Calculated properties

r2SCAN+rVV10 on rev-vdW-DF2 geometries run on uncoated rutile-phase TiO2(110), ordered monolayer of the carboxylic acid C12H24O2 (R-COOH → RCOO* + H*, R = undecyl, H* on a surface anion) (remark: this kind of calculation missed its lab check; sensitive to the slab's thickness; at one density or more, not every molecule is bonded to the surface; at one density or more, protons moved, so the layer isn't quite the equation's product) finished: grafting density giving the lowest per-molecule energy (of 2.61, 3.49 and 5.23) = 2.61 molecules/nm²
r2SCAN+rVV10 on rev-vdW-DF2 geometries run on bare monoclinic WO3(001), ordered monolayer of the carboxylic acid C12H25NO2 (R-COOH → RCOO* + H*, R = 11-aminoundecyl, H* on a surface anion) (remark: this kind of calculation missed its lab check; at one density or more, protons moved, so the layer isn't quite the equation's product) finished: grafting density σ with the lower energy per molecule (tested at 1.84 and 3.69) = 3.69 molecules/nm²
BEEF-vdW on rev-vdW-DF2 geometries run on bare Ta(110), ordered monolayer of C6H6O (R-OH → RO* + ½ H2, R = phenyl) (remark: this kind of calculation missed its lab check; at one density or more, a ring has leant over, and binds through its carbons) finished: grafting density giving the lowest per-molecule energy (of 3.72, 4.35 and 5.21) = 3.72 molecules/nm²
r2SCAN+rVV10 on rev-vdW-DF2 geometries run on 4H-SiC(0001) with one OH on every top-layer Si atom, ordered monolayer of the silanetriol C12H12O3Si (O-H* + R-Si(OH)3 → O-Si(OH)2R* + H2O, R = biphenyl-4-yl) (remark: this kind of calculation missed its lab check; on the hexagonally stacked one of this polytype's two terraces; the silanes aren't cross-linked; at one density or more, a packing that reacted further is lower, so the layer may not last) finished: grafting density giving the lowest per-molecule energy (of 3.49, 4.07 and 4.88) = 3.49 molecules/nm²
r2SCAN+rVV10 on rev-vdW-DF2 geometries run on bare tetragonal SrTiO3(001), TiO2-ended, ordered monolayer of the phosphonic acid C6H7O3P (R-PO(OH)2 → RPO3H* + H*, R = phenyl, H* on a surface anion) (remark: this kind of calculation missed its lab check; at one density or more, not every molecule is bonded to the surface; at one density or more, protons moved, so the layer isn't quite the equation's product) finished: grafting density giving the lowest per-molecule energy (of 2.2, 3.3 and 4.95) = 3.30 molecules/nm²
r2SCAN+rVV10 on rev-vdW-DF2 geometries run on clean gold (111) surface, ordered monolayer of C6H6O (R-OH → RO* + ½ H2, R = phenyl) (remark: this kind of calculation missed its lab check; without the herringbone reconstruction) finished: grafting density giving the lowest per-molecule energy (of 3.43, 3.92 and 4.58) = 3.43 molecules/nm²
optB88-vdW on rev-vdW-DF2 geometries run on clean β-Ga2O3(010), ordered monolayer of the sulfonic acid C18H38O3S (R-SO3H → RSO3* + H*, R = octadecyl, H* on a surface anion) (remark: this kind of calculation missed its lab check) finished: grafting density giving the lowest per-molecule energy (of 1.46, 2.91 and 4.37) = 1.46 molecules/nm²
rev-vdW-DF2 run on clean rhenium (0001) surface, ordered monolayer of the thiol C8H18S (R-SH → RS* + ½ H2, R = octyl) (remark: this kind of calculation missed its lab check) finished: grafting density giving the lowest per-molecule energy (of 3.81, 4.36 and 5.08) = 3.81 molecules/nm²
optB88-vdW on rev-vdW-DF2 geometries run on uncoated ZrN(100) substrate, ordered monolayer of the carboxylic acid C7H6O2 (R-COOH → RCOO* + ½ H2, R = phenyl) (remark: this kind of calculation missed its lab check) finished: grafting density giving the lowest per-molecule energy (of 3.18, 3.82 and 4.77) = 4.77 molecules/nm²
BEEF-vdW on rev-vdW-DF2 geometries run on bare Nb(110), ordered monolayer of the carboxylic acid C9H18O2 (R-COOH → RCOO* + ½ H2, R = octyl) (remark: this kind of calculation missed its lab check; at one density or more, a carboxylate has bent over, and binds through its carbon too) finished: grafting density giving the lowest per-molecule energy (of 3.72, 4.34 and 5.21) = 3.72 molecules/nm²
BEEF-vdW on rev-vdW-DF2 geometries run on uncoated rutile-phase GeO2(110), ordered monolayer of the phosphonic acid C4H11O3P (R-PO(OH)2 → RPO3H* + H*, R = butyl, H* on a surface anion) (remark: this kind of calculation missed its lab check; sensitive to the slab's thickness; at one density or more, not every molecule is bonded to the surface; at one density or more, protons moved, so the layer isn't quite the equation's product; at one density or more, a proton has passed between the heads, so the equation gives their average form) finished: grafting density giving the lowest per-molecule energy (of 2.8, 3.74 and 4.2) = 2.80 molecules/nm²
optB88-vdW on rev-vdW-DF2 geometries run on clean silver (111) surface, ordered monolayer of the sulfonic acid C10H5F17O3S (R-SO3H → RSO3* + ½ H2, R = 1H,1H,2H,2H-perfluorodecyl) (remark: this kind of calculation missed its lab check) finished: grafting density giving the lowest per-molecule energy (of 2.32, 2.78 and 3.47) = 3.47 molecules/nm²
optB88-vdW on rev-vdW-DF2 geometries run on uncoated RuAl(110) substrate, ordered monolayer of the thiol C6HF5S (R-SH → RS* + ½ H2, R = pentafluorophenyl) (remark: this kind of calculation missed its lab check; r2SCAN+rVV10's magnetism here may be an artefact; at one density or more, a packing with broken molecules is lower, so the layer may not last) finished: grafting density giving the lowest per-molecule energy (of 2.66, 3.19 and 3.99) = 2.66 molecules/nm²
optB88-vdW on rev-vdW-DF2 geometries run on bare Pd(111), ordered monolayer of the phosphonic acid C4H11O3P (R-PO(OH)2 → RPO3H* + ½ H2, R = butyl) (remark: this kind of calculation missed its lab check; r2SCAN+rVV10's magnetism here may be an artefact) finished: grafting density giving the lowest per-molecule energy (of 3.81, 4.36 and 5.09) = 3.81 molecules/nm²
r2SCAN+rVV10 on rev-vdW-DF2 geometries run on uncoated NiAl(110) substrate, ordered monolayer of the thiol C12H10S (R-SH → RS* + ½ H2, R = biphenyl-4-yl) (remark: this kind of calculation missed its lab check) finished: grafting density σ with the lower energy per molecule (tested at 3.46 and 4.33) = 4.33 molecules/nm²
BEEF-vdW on rev-vdW-DF2 geometries run on bare Al(111), ordered monolayer of the alkyne C6H10 (R-C≡CH → RCC* + ½ H2, R = butyl) (remark: this kind of calculation missed its lab check) finished: grafting density giving the lowest per-molecule energy (of 3.63, 4.15 and 4.84) = 3.63 molecules/nm²
BEEF-vdW on rev-vdW-DF2 geometries run on uncoated AlN(10-10) substrate, ordered monolayer of the carboxylic acid C12H24O2 (R-COOH → RCOO* + H*, R = undecyl, H* on a surface anion) (remark: this kind of calculation missed its lab check) finished: grafting density giving the lowest per-molecule energy (of 2.59, 3.24 and 4.32) = 3.24 molecules/nm²
optB88-vdW on rev-vdW-DF2 geometries run on wurtzite ZnO, clean (10-10) surface, ordered monolayer of the alcohol C4H10O (R-OH → RO* + H*, R = butyl, H* on a surface anion) (remark: this kind of calculation missed its lab check; at one density or more, protons moved, so the layer isn't quite the equation's product) finished: grafting density giving the lowest per-molecule energy (of 2.98, 3.98 and 4.47) = 3.98 molecules/nm²
rev-vdW-DF2 run on bare CoSi2(111), ending in a Si-Co-Si trilayer, ordered monolayer of the thiol C10H5F17S (R-SH → RS* + ½ H2, R = 1H,1H,2H,2H-perfluorodecyl) (remark: this kind of calculation missed its lab check) finished: grafting density giving the lowest per-molecule energy (of 2.34, 2.73 and 3.28) = 2.73 molecules/nm²
optB88-vdW on rev-vdW-DF2 geometries run on uncoated rutile-phase SnO2(110), ordered monolayer of the phosphonic acid C11H25O3P (R-PO(OH)2 → RPO3H* + H*, R = undecyl, H* on a surface anion) (remark: this kind of calculation missed its lab check; sensitive to the slab's thickness; at one density or more, not every molecule is bonded to the surface; at one density or more, a proton has passed between the heads, so the equation gives their average form; at one density or more, protons moved, so the layer isn't quite the equation's product) finished: grafting density giving the lowest per-molecule energy (of 2.33, 3.11 and 4.66) = 2.33 molecules/nm²
optB88-vdW on rev-vdW-DF2 geometries run on clean copper (100) surface, ordered monolayer of the alcohol C8H18O (R-OH → RO* + ½ H2, R = octyl) (remark: this kind of calculation missed its lab check) finished: grafting density giving the lowest per-molecule energy (of 3.94, 4.51 and 5.26) = 5.26 molecules/nm²